DFT results

We ran DFT (r2SCAN) on Ca2BiTaO6 in R-3 and found that its a is 5.866 angstrom and its unit-cell edge length c is 14.16 angstrom.
When Cs4HBr3 in Cmmm is calculated with hybrid DFT (HSE06), the calculated width of the largest electronic gap close to EF is 4.044 eV and the calculated electronic gap between occupied and empty levels is 4.044 eV.